Compound & Symmetry & Method & Mean atomic volume [Å3/atom] \\
\hline
Mo2MnVPt4 & Cmmm, no. 65 & N12 & 14 \\